DFT results

SbTeI (R-3), temperature: 600, bands: hse06, doping: 21; Boltzmann transport at a constant relaxation time (r2SCAN's bands fitted to HSE06's, with spin-orbit coupling); CRTA Seebeck coefficient α at an n-type doping level of 10²¹ cm⁻³ and 600 K -59 μV K⁻¹; inertial (conductivity) effective mass at 10²¹ electrons/cm³ and 600 K 1.71 m₀; Fermi surface complexity factor at an electron concentration of 10²¹ cm⁻³ and 600 K 0.5; n-type PF_max (600 K, τ = 10 fs) 5.2 μW/(cm K²); best-axis power factor S²σ at optimal electron doping at 600 K for a relaxation time of 10 fs 10.5 μW/(cm K²); ratio of the maximum n-type power factor along the best axis to the worst-axis power factor at the same carrier concentration and 600 K 4.6